First-principles data

When a t-Hf$_{0.5}$Zr$_{0.5}$O$_{2}$ (101) slab in vacuum (P42/nmc, 5 cation layers) (Miller indices referred to a 3.6 × 3.6 × 5.2 Å cell, alternating Hf and Zr planes, 4 HF adsorbed per 45 Å² cell on each surface) is calculated with r2SCAN+rVV10 (remark: not checked against measurements; the bare film is only metastable; it may have no barrier to the lower form; only metastable), the energy change from the bare film (per HF taken up, negative if favorable) is -1.721 eV.